Calculated properties

- amorphous Si3N4 with 4.3 F and 4.3 NH per nm², reaction N-H* + MoCl5 → N-MoCl4* + HCl, 1.16 nm² cell: r²SCAN+rVV10 (remark: one patch of a glass that a learned potential made; the slab has a lower form) q_Bader of the reacting N atom at the transition state -1.94 e, q_Bader of the reacting H atom at the transition state 0.41 e, q_Bader of the reacting Mo atom at the transition state 2.14 e, q_Bader of the reacting Cl atom at the transition state -0.49 e